cubic lanthanum aluminum oxide, (001) biaxial strain, ε = +0.75%
functional: MACE-MPA-0+D3(BJ) (machine-learned potential)
lowest q = 0 optical phonon frequency ν_opt (minus sign if imaginary): 130.7 cm^-1

Ti-Ag-Al compound TiAgAl2 in P4/mmm, at p = 6 GPa
functional: DFT-r2SCAN
lowest q = 0 optical phonon frequency ν_opt (minus sign if imaginary): 164.9 cm^-1

In2PAs in P-4m2, +1.5% biaxial strain in the (001) plane
functional: GFN1-xTB (tight binding)
lowest q = 0 optical phonon frequency ν_opt (minus sign if imaginary): 36.76 cm^-1

half-Heusler SnPtMn, at p = 12 GPa
functional: DFT-PBE
lowest q = 0 optical phonon frequency ν_opt (minus sign if imaginary): 187.6 cm^-1

Pb2HfTiO6 in Pmm2
functional: MACE-MPA-0 (machine-learned potential)
lowest q = 0 optical phonon frequency ν_opt (minus sign if imaginary): -48.27 cm^-1

hcp gold in P63/mmc, applied [1-100]–[0001] shear of +1.8%
functional: DFT-r2SCAN
lowest q = 0 optical phonon frequency ν_opt (minus sign if imaginary): 33.83 cm^-1

zinc-blende aluminum monophosphide in F-43m, (001) biaxial strain, ε = +0.75%
functional: DFT-PBE
lowest q = 0 optical phonon frequency ν_opt (minus sign if imaginary): 423.2 cm^-1
mean electronic dielectric constant ε∞: 8.137
n∞ (orientational average): 2.853
ne − no: -0.014
measured: unstrained AlP (F-43m): electronic permittivity 7.54, refractive index 3.03 (near band-gap wavelength)

titanium tantalum silicide TiTaSi2 in P-6m2, -1.2% strain applied along the [001] axis
functional: DFT-PBEsol
lowest q = 0 optical phonon frequency ν_opt (minus sign if imaginary): 133.8 cm^-1

YInO3 (yttrium indate) in R32
functional: DFT-PBEsol
lowest q = 0 optical phonon frequency ν_opt (minus sign if imaginary): 134.2 cm^-1

smithsonite (zinc(II) carbonate) in R-3c, -3.6% [0001] uniaxial strain, lateral dimensions fixed
functional: PET-MAD-S 1.6 (machine-learned potential)
lowest q = 0 optical phonon frequency ν_opt (minus sign if imaginary): 145.4 cm^-1

magnesium tin oxide Mg3Sn2O5 in I4/mmm
functional: DFT-PBEsol
lowest q = 0 optical phonon frequency ν_opt (minus sign if imaginary): -25.39 cm^-1

InTe (indium(II) telluride) in P-6m2, (0001) biaxial strain, ε = +0.75%
functional: PBE+D3(BJ)
lowest q = 0 optical phonon frequency ν_opt (minus sign if imaginary): 20.17 cm^-1

In2GaAs3 in Imm2, on the lattice of In2GaSb3
functional: DFT-PBEsol
lowest q = 0 optical phonon frequency ν_opt (minus sign if imaginary): 58.19 cm^-1

Cs2FCl in R-3m
functional: vdW-DF-cx
lowest q = 0 optical phonon frequency ν_opt (minus sign if imaginary): 54.41 cm^-1

ScAlO3 (scandium orthoaluminate) in R32
functional: SevenNet-l3i5 (machine-learned potential)
lowest q = 0 optical phonon frequency ν_opt (minus sign if imaginary): 197.0 cm^-1

ordered Sn0.5Si0.5O2 in Cmmm, +3% biaxial strain in (001), no Poisson relaxation
functional: DFT-PBEsol
lowest q = 0 optical phonon frequency ν_opt (minus sign if imaginary): 162.0 cm^-1
mean electronic dielectric constant ε∞: 4.340
n∞ (orientational average): 2.083

ordered Mg0.5Zn0.5Se in P3m1
functional: DFT-PBE
lowest q = 0 optical phonon frequency ν_opt (minus sign if imaginary): 53.74 cm^-1

full-Heusler FeCo2Si
functional: DFT-PBE
lowest q = 0 optical phonon frequency ν_opt (minus sign if imaginary): 232.6 cm^-1

scandium lead tin oxide Sc2PbSnO6 in R3
functional: MACE-MPA-0 (machine-learned potential)
lowest q = 0 optical phonon frequency ν_opt (minus sign if imaginary): 80.98 cm^-1

ordered Ta0.5Nb0.5C in P-6
functional: PET-MAD-S 1.6 (machine-learned potential)
lowest q = 0 optical phonon frequency ν_opt (minus sign if imaginary): 139.3 cm^-1

Ga2NP in P3m1, on the lattice of Al2NP
functional: DFT-PBEsol
lowest q = 0 optical phonon frequency ν_opt (minus sign if imaginary): 83.31 cm^-1

Mg2SiO4 in P-3m1
functional: r2SCAN+D3(BJ)
lowest q = 0 optical phonon frequency ν_opt (minus sign if imaginary): 152.8 cm^-1

IrCo7Si4 in Pmm2
functional: PET-OMat-S (machine-learned potential)
lowest q = 0 optical phonon frequency ν_opt (minus sign if imaginary): -122.6 cm^-1

PbRbI2Br in P4/mmm, at p = 3 GPa
functional: DFT-PBEsol
lowest q = 0 optical phonon frequency ν_opt (minus sign if imaginary): -31.03 cm^-1

mercury gallium aluminum sulfide Hg2GaAlS4 in I-4
functional: MACE-MPA-0 (machine-learned potential)
remark: doubtful: it relaxed to a cell whose proportions differ from the given one's by over 8%
lowest q = 0 optical phonon frequency ν_opt (minus sign if imaginary): -26.56 cm^-1

MoPt2-type Ni2V, +2% strain applied along the [100] axis
functional: DFT-r2SCAN
lowest q = 0 optical phonon frequency ν_opt (minus sign if imaginary): 193.5 cm^-1

W2C (tungsten hemicarbide) in Pbcn, +1.6% strain applied along the [001] axis
functional: DFT-r2SCAN
lowest q = 0 optical phonon frequency ν_opt (minus sign if imaginary): 93.45 cm^-1

ordered InP0.25Sb0.75 in Pmm2
functional: PET-OMAD-S (machine-learned potential)
lowest q = 0 optical phonon frequency ν_opt (minus sign if imaginary): 36.68 cm^-1

ordered CdSe0.5Te0.5 in P3m1, (11-20) biaxial strain, ε = -1%
functional: PET-MAD-S 1.6 (machine-learned potential)
lowest q = 0 optical phonon frequency ν_opt (minus sign if imaginary): 27.83 cm^-1

Sc4AlN5 in I4/mmm
functional: DFT-r2SCAN
lowest q = 0 optical phonon frequency ν_opt (minus sign if imaginary): -113.1 cm^-1

Ce2ZrO6 in P-3m1, -0.8% biaxial strain in the (0001) plane
functional: DFT-PBE
lowest q = 0 optical phonon frequency ν_opt (minus sign if imaginary): 62.08 cm^-1
mean electronic dielectric constant ε∞: 7.334
n∞ (orientational average): 2.708

lithium copper bromide Li2CuBr3 in P-3m1
functional: DFT-PBEsol
lowest q = 0 optical phonon frequency ν_opt (minus sign if imaginary): 40.39 cm^-1
mean electronic dielectric constant ε∞: 4.566
n∞ (orientational average): 2.137
ne − no: -0.085